{"compound": "p(2×2)-O/Ir(111) (0.25 ML, fcc hollow)", "system": "N atom (in C10H28N5Ta; bonded to 2 C and Ta; N-C 1.45 to 1.46 Å, N-Ta 2.01 Å; one of 3 alike) of reacted Ta(NMe2)5 (split into C10H28N5Ta (on Ir and O) and 2 × H (on Ir)), surface concentration Γ = 0.98 nm⁻²", "method": "RPBE ΔSCF on r2SCAN+rVV10 geometries", "remark": "not checked against measurements; other products may be lower", "N 1s BE shift (adsorbate-free surface WF added, ref. avg. of inequivalent N atoms bonded to 2 C and Ta in PDMAT gas) [eV]": 0.49}